formula	space group	system	theory	remark	total spin moment per cell [μB]	maximum local spin moment [μB]
H₂Cd₂O₂BrCl	P3m1	Se_{Br} defect, 1 in every 4 substituted	PBE	doubtful	0.370	0.222